First-principles data

According to r²SCAN, La4Zn2InAl (R-3m) has an ε″ (interband, 0.5 eV) of 46, an ε″ (interband, 0.75 eV) of 41, an ε″ (interband, 1 eV) of 36, an ε″ (interband, 1.25 eV) of 37, an ε″ (interband, 1.5 eV) of 32 and an ε″ (interband, 2 eV) of 24.
At the r²SCAN level, the Fe-Pd compound Fe5Pd (Cmmm) shows an ε″ (interband, 3 eV) of 14 and an ε″ (interband, 5 eV) of 5.8.
At the r²SCAN level, Au3GaSb (P21/m) shows an ε″ (interband, 0.5 eV) of 62, an ε″ (interband, 0.75 eV) of 46, an ε″ (interband, 1 eV) of 35, an ε″ (interband, 1.25 eV) of 25, an ε″ (interband, 1.5 eV) of 21 and an ε″ (interband, 2 eV) of 19.
According to r²SCAN, the lutetium rhodium germanide LuRhGe (Pnma) has an ε″ (interband, 0.5 eV) of 38, an ε″ (interband, 0.75 eV) of 35, an ε″ (interband, 1 eV) of 26, an ε″ (interband, 1.25 eV) of 25, an ε″ (interband, 1.5 eV) of 20 and an ε″ (interband, 2 eV) of 13.
At the r²SCAN+rVV10 level, La6Ga2NF (Fm-3m) shows an ε″ (interband, 0.5 eV) of 42, an ε″ (interband, 0.75 eV) of 34, an ε″ (interband, 1 eV) of 29, an ε″ (interband, 1.25 eV) of 26, an ε″ (interband, 1.5 eV) of 28 and an ε″ (interband, 2 eV) of 20.
According to r²SCAN, the calcium platinum copper arsenide Ca2Pt3CuAs4 (P-4m2) has an ε″ (interband, 0.5 eV) of 36, an ε″ (interband, 0.75 eV) of 41, an ε″ (interband, 1 eV) of 39, an ε″ (interband, 1.25 eV) of 28, an ε″ (interband, 1.5 eV) of 21 and an ε″ (interband, 2 eV) of 8.1.
At the r²SCAN level, the yttrium rhodium indium germanide Y3RhIn3Ge2 (P-62m) shows an ε″ (interband, 0.5 eV) of 18, an ε″ (interband, 0.75 eV) of 6.3, an ε″ (interband, 1 eV) of 10, an ε″ (interband, 1.25 eV) of 19, an ε″ (interband, 1.5 eV) of 22 and an ε″ (interband, 2 eV) of 21.
According to r²SCAN, ZrTi2Co3 (P4/mmm) has an ε″ (interband, 0.5 eV) of 62, an ε″ (interband, 0.75 eV) of 32, an ε″ (interband, 1 eV) of 18, an ε″ (interband, 1.25 eV) of 13, an ε″ (interband, 1.5 eV) of 15 and an ε″ (interband, 2 eV) of 20.